Calculations on a single Mo adatom at a close-packed step, with Zn in every second site of its edge, of Mo(110) with r²SCAN+rVV10 (remark: the adatom is metastable, as it's lower once it enters or rearranges the surface; the slab's magnetism may be an artefact; the added element's arrangement is assumed) yield an energy at the lower step edge relative to the terrace of -0.672 eV.
With RPBE, we obtain for a single Co adatom at an A step (with a square microfacet) of Co(0001) an energy at the lower step edge relative to the terrace of -0.675 eV.
With r²SCAN+rVV10, we obtain for one adsorbed Cu atom at an A-type step (square microfacet) of Cu(111) with an alternating Cu–Ag step edge (remark: the added element's arrangement is assumed) an energy at the lower step edge relative to the terrace of -0.580 eV.